Q: What does r2SCAN+rVV10 give for the (110) surface of Ba2ZnSb2 (space group Ibam) (ending in Ba over Sb)?
A: The outer atoms move out from slab middle (Ba) is -0.19 Å.

Task: estimate the DFT-r2SCAN result for a Ti₅MoC₆(131) slab (space group No. 12) (Ti₅MoC₆-terminated, with Ti₅MoC₆ beneath).
Answer: outer atoms move out from slab middle (Ti) -0.09 Å, outer atoms move out from slab middle (C) 0.02 Å and outer atoms move out from slab middle (Mo) -0.18 Å

Task: estimate the DFT-r2SCAN result for an IrIn₂(011) slab (space group No. 70) (In-terminated, with Ir beneath).
Answer: outer atoms move out from slab middle (In) -0.02 Å

Task: estimate the DFT-r2SCAN result for the (01-12) surface of delafossite CuAlO2 (space group R-3m) (ending in O over CuAl).
Answer: outer atoms move out from slab middle (O) -0.04 Å